{"compound": "(-111) face of monoclinic-phase HfO2 hydroxylated to 2.3 terminal and 2.3 bridging OH nm⁻² with 2.3 coadsorbed H2O nm⁻²", "system": "N atom (in C8H25N4Sn; bonded to 2 C and Sn; one of 2 alike) of reacted Sn(NMe2)4 (turned into C8H25N4Sn (with H from the slab, on Hf and O)), coverage = 0.76/nm2", "method": "r²SCAN ΔSCF on r²SCAN+rVV10 geometries", "remark": "not checked against measurements; other products may be lower", "N 1s XPS peak shift in binding energy, referenced to the N site bonded to 2 C and Sn in the gas-phase TDMASn precursor [eV]": -0.88, "initial-state contribution to the N 1s core-level shift relative to N bonded to 2 C and Sn in gas-phase Sn(NMe2)4 [eV]": -0.08, "screening contribution to the N 1s binding-energy shift relative to N bonded to 2 C and Sn in tetrakis(dimethylamido)tin vapour [eV]": -0.80}